First-principles data

N12-SX gives Sc3Y5As8 (R-3m) a volume per atom of 22.7 Å^3/atom.

r2SCAN+rVV10 gives palladium substituting for aluminum in A15 triniobium aluminide (1-in-16 replacement) a substitution energy E_sub of -0.15 eV.

DFT-HSE06 predicts that Au8CdCu5Zn2 (Cm) (close pair) has an electronic DOS in a window of about ±0.4 eV centered on the Fermi energy of 0.248 states/eV per atom.

PET-MAD-S 1.6 (machine-learned potential) gives the (11-20) surface of RhPd2In6 (P-3m1) (4.5 Å film) a surface formation energy of 0.96 J/m2.